According to Boltzmann equation in the hybrid HSE06, Mg$_2$InN in P6$_3$/mmc, no. 194 (remark: without scattering by electrons; metallic, and in good metals electrons carry most of the heat; the lattice part leaves out scattering by electrons, so may be too high) has an electronic thermal conductivity by Wiedemann Franz at 300 K (r2SCAN) of 18.00 W/(m K), a ratio of the best direction's lattice thermal conductivity to the worst's at 300 K by the Boltzmann equation in HSE06 of 4.86, a lattice thermal conductivity in its worst direction at 300 K by the Boltzmann equation in HSE06 of 1.97 W/(m K) and a mean lattice thermal conductivity at 300 K by the Boltzmann equation in HSE06 of 7.05 W/(m K).